DFT results

Calculations on hexagonal MgW2CN2 (P63/mmc) with r2SCAN yield a crystallographic density Dx of 12.04 g/cc, a decomposition energy ΔEd (compound minus competing phases) of 0 meV per atom, a cohesion energy of 6.58 eV per atom and a N(EF) of 0.05 per eV per atom.

Calculations on tetragonal Fe-Rh compound Fe4Rh (I4/m) with r2SCAN yield a crystallographic density Dx of 8.75 g/cc, a decomposition energy ΔEd (compound minus competing phases) of 7 meV per atom, a cohesion energy of 4.95 eV per atom and a N(EF) of 0.44 per eV per atom.

With r2SCAN+rVV10, we obtain for monoclinic CoTa2S6 (cobalt tantalum sulfide) (P21/m) a crystallographic density Dx of 6.03 g/cc, a decomposition energy ΔEd (compound minus competing phases) of -1 meV per atom and a cohesion energy of 5.44 eV per atom.

With r2SCAN, we obtain for cubic Cu2IrO4 (copper iridium oxide) (Fd-3m) a crystallographic density Dx of 8.43 g/cc, a decomposition energy ΔEd (compound minus competing phases) of 393 meV per atom, a cohesion energy of 4.21 eV per atom and a N(EF) of 0.50 per eV per atom.

With r2SCAN+rVV10, we obtain for Cr2Mn (P-3m1) a crystallographic density Dx of 6.48 g/cc, a decomposition energy ΔEd (compound minus competing phases) of 64 meV per atom, a cohesion energy of 3.59 eV per atom and a N(EF) of 0.83 per eV per atom.

Calculations on monoclinic Ga3S4 (gallium sulfide) (C2/m) with r2SCAN+rVV10 yield a crystallographic density Dx of 3.42 g/cc, a decomposition energy ΔEd (compound minus competing phases) of 20 meV per atom and a cohesion energy of 3.84 eV per atom.

With r2SCAN, we obtain for orthorhombic Ba2SnGeO6 (P212121) a crystallographic density Dx of 5.83 g/cc, a decomposition energy ΔEd (compound minus competing phases) of 37 meV per atom and a cohesion energy of 5.27 eV per atom.

With r2SCAN, we obtain for triclinic B2O2S (P1) a crystallographic density Dx of 1.68 g/cc, a decomposition energy ΔEd (compound minus competing phases) of 18 meV per atom and a cohesion energy of 6.05 eV per atom.

Calculations on orthorhombic Y2BeO4 (yttrium beryllium oxide) (Pnma) with r2SCAN yield a crystallographic density Dx of 4.58 g/cc, a decomposition energy ΔEd (compound minus competing phases) of 29 meV per atom and a cohesion energy of 6.93 eV per atom.

Calculations on orthorhombic CoGaGeO5 (Pnma) with r2SCAN+U yield a crystallographic density Dx of 5.28 g/cc and a decomposition energy ΔEd (compound minus competing phases) of 85 meV per atom.

Calculations on CaCu5-type YCu5 (P6/mmm) with r2SCAN yield a crystallographic density Dx of 7.74 g/cc, a cohesion energy of 4.13 eV per atom and a N(EF) of 0.467 per eV per atom.

With r2SCAN+rVV10, we obtain for monoclinic AuTaWTe5 (gold tantalum tungsten telluride) (P2/m) a crystallographic density Dx of 9.36 g/cc, a decomposition energy ΔEd (compound minus competing phases) of 36 meV per atom, a cohesion energy of 4.32 eV per atom and a N(EF) of 0.31 per eV per atom.

Calculations on rhombohedral Sc2Si2N4Se (R-3) with r2SCAN+rVV10 yield a crystallographic density Dx of 3.85 g/cc, a decomposition energy ΔEd (compound minus competing phases) of 134 meV per atom and a cohesion energy of 6.04 eV per atom.

With r2SCAN+U, we obtain for monoclinic SrLaFe3O7 (strontium lanthanum iron oxide) (P21) a crystallographic density Dx of 4.75 g/cc and a decomposition energy ΔEd (compound minus competing phases) of 42 meV per atom.

Calculations on O'3-sodium nickel oxide (C2/m) with r2SCAN yield a crystallographic density Dx of 4.83 g/cc, a decomposition energy ΔEd (compound minus competing phases) of -24 meV per atom and a cohesion energy of 4.26 eV per atom. In the lab, it shows a density of 4.72 g/cm³ (monoclinic low-temperature form).

With r2SCAN, we obtain for ZnTiN2 (P-4m2) a crystallographic density Dx of 4.92 g/cc, a decomposition energy ΔEd (compound minus competing phases) of 22 meV per atom and a cohesion energy of 4.98 eV per atom.